DFT results

gaseous RhH(CO)4, name: tetracarbonylhydridorhodium; ωB97M-V//ωB97X-D3(BJ); Rh 4d share of the orbital emptied by vertical ionization: 56 %; C 2p share of the orbital emptied by vertical ionization: 16 %; C 2s share of the orbital emptied by vertical ionization: 12 %; O 2p share of the orbital emptied by vertical ionization: 12 %; share of the orbital emptied by vertical ionization that lies outside the free atoms' occupied shells: 4 %; root-mean-square radius of the orbital emptied by vertical ionization: 1.6 Å
gaseous Rh(CO)3, name: tricarbonylrhodium; ωB97M-V//ωB97X-D3(BJ); Rh 4d share of the orbital emptied by vertical ionization: 39 %; C 2p share of the orbital emptied by vertical ionization: 22 %; C 2s share of the orbital emptied by vertical ionization: 14 %; O 2p share of the orbital emptied by vertical ionization: 10 %; Rh 5s share of the orbital emptied by vertical ionization: 7 %; share of the orbital emptied by vertical ionization that lies outside the free atoms' occupied shells: 7 %
gaseous Rh(SiH3)(CO)3, name: tricarbonyl(silyl)rhodium; ωB97M-V//ωB97X-D3(BJ); Rh 4d share of the orbital emptied by vertical ionization: 78 %; Rh 5s share of the orbital emptied by vertical ionization: 12 %; Si 3p share of the orbital emptied by vertical ionization: 6 %; root-mean-square radius of the orbital emptied by vertical ionization: 1.3 Å
gaseous Rh(NMe2)2, name: bis(dimethylamido)rhodium; ωB97M-V//ωB97X-D3(BJ) (remark: spin-contaminated); Rh 4d share of the orbital emptied by vertical ionization: 51 %; Rh 5s share of the orbital emptied by vertical ionization: 33 %; N 2p share of the orbital emptied by vertical ionization: 11 %; root-mean-square radius of the orbital emptied by vertical ionization: 1.5 Å